{"formula": "YAuInAl4", "sg": "P4/mmm", "xc": "MS-B86bl", "volume [Å³/atom]": 20}
{"formula": "ReIr5", "sg": "Cmmm", "xc": "PBEsol", "volume [Å³/atom]": 14}
{"formula": "NaYIn2Br6", "sg": "R3", "xc": "r2SCAN", "lowest optical phonon at the zone centre (negative if imaginary) [cm⁻¹]": 29.20, "mean electronic relative permittivity": 3.708, "long-wavelength refractive index (mean over directions)": 1.925, "birefringence (extraordinary less ordinary index)": -0.034}
{"formula": "CsRbI2", "sg": "P4/mmm", "xc": "r2SCAN", "remark": "without LO-TO splitting", "highest zone-center phonon frequency [cm-1]": 77}
{"formula": "Sb2AlP2As", "sg": "P-3m1", "xc": "r2SCAN", "density of states within about 0.2 eV of the Fermi level [states/eV per atom]": 0.346, "shear modulus (Hill average) [GPa]": 44.80, "Young's modulus (Hill average) [GPa]": 114.2, "elastic constant C11 [GPa]": 135.9, "elastic constant C12 [GPa]": 54.55, "elastic constant C13 [GPa]": 60.94}
{"formula": "Cs3F2Br", "sg": "P-3m1", "case": "biaxially strained by -3% in the (10-10) plane", "xc": "PBEsol+D3", "volume [Å³/atom]": 30}
{"formula": "CsRbV2As4", "sg": "F-43m", "xc": "PET-MAD-S 1.6 (machine-learned potential)", "volume [Å³/atom]": 36}
{"formula": "KS8", "sg": "I-4m2", "xc": "MS-B86bl", "volume [Å³/atom]": 36}
{"formula": "LaNiSb", "sg": "P63/mmc", "xc": "optB88-vdW", "formation energy [eV/atom]": -0.8}
{"formula": "GeSiC2", "sg": "P-4m2", "case": "under 2 GPa pressure", "xc": "evGW0@PBEsol", "calculated smallest direct gap [eV]": 2.680}
{"formula": "In2Al5As6Sb", "sg": "R3m", "case": "-0.75% biaxial strain in the (0001) plane", "xc": "PBEsol", "lowest optical phonon at the zone centre (negative if imaginary) [cm⁻¹]": 24.91}
{"formula": "Nb2V3Fe", "sg": "R-3m", "case": "+3% biaxial strain in the (0001) plane, other dimensions held", "xc": "HSE06", "calculated band gap [eV]": 0.0}
{"formula": "Rb2VCl3F", "sg": "Immm", "case": "uniaxially strained by +1.6% along [001]", "xc": "PBEsol", "remark": "not the ground state", "largest spin moment on one atom [μB]": 2.315, "energy relative to the unstrained cell [meV/atom]": 0.831, "uniaxial stress, positive in tension [GPa]": 0.653}
{"formula": "MgHg2Zn2Te5", "sg": "Imm2", "xc": "PET-OMAD-S (machine-learned potential)", "shear modulus (Hill average) [GPa]": 14.74, "Young's modulus (Hill average) [GPa]": 39.61, "Poisson's ratio (Hill average)": 0.344, "longitudinal speed of sound in a polycrystal [km/s]": 3.140, "transverse speed of sound in a polycrystal [km/s]": 1.533, "elastic Debye temperature [K]": 162.2}
{"formula": "La2Se3", "sg": "P21/m", "experiment": "La2Se3 (I-43d): band gap 2.3 eV", "xc": "HISS", "calculated band gap [eV]": 2.5}
{"formula": "AlGa3P2AsSb", "sg": "Pmm2", "xc": "HISS", "remark": "doubtful", "mean electron effective mass [m_e]": 0.24}
{"formula": "Hg2Zn3Se4Te", "sg": "R3m", "case": "under 8 GPa pressure", "xc": "HSE06", "calculated band gap [eV]": 0.8}
{"formula": "cesium hydrosulfide", "sg": "P21/m", "xc": "GW (G0W0 from r2SCAN)", "calculated band gap [eV]": 5.6}
{"formula": "BaPtSi3", "sg": "I4mm", "xc": "HSE06", "formation energy [eV/atom]": -0.7}
{"formula": "Zn2Al7", "sg": "P-31m", "xc": "PBEsol", "bulk modulus [GPa]": 82}
{"formula": "Cd2HgZnSe4", "sg": "Cm", "case": "biaxially strained by -0.8% in the (001) plane", "xc": "PET-OMat-S (machine-learned potential)", "lowest optical phonon at the zone centre (negative if imaginary) [cm⁻¹]": 25.57}
{"formula": "Y2Fe2Ga", "sg": "Immm", "xc": "PBEsol", "net magnetic moment [μB/atom]": 0.4}
{"formula": "Hg5SSe4", "sg": "R3m", "xc": "PBEsol", "volume [Å³/atom]": 28}
{"formula": "W3Fe5", "sg": "P4/mmm", "case": "under 3 GPa pressure", "xc": "PBEsol", "net magnetic moment [μB/atom]": 1.1}